MnInAlSe4 (001) surface [I-4], outermost layer a half layer of Al, subsurface 2 Se, from the bulk band edges by r2SCAN+rVV10 -> ionization energy 7.02 eV
Sr3CuIrO6 (11-1) surface [C2/c], outermost layer Sr, subsurface Sr and 2 O, from the bulk band edges by DFT-HSE06 -> ionization energy 3.07 eV
NiGeO3 (201) surface [Pmma], outermost layer O, subsurface O and O, from the bulk band edges by r2SCAN+U -> ionization energy 6.97 eV
GdP5 (10-1) surface [P21/m], outermost layer 2 P, subsurface GdP2, from the bulk band edges by DFT-HSE06 -> ionization energy 5.94 eV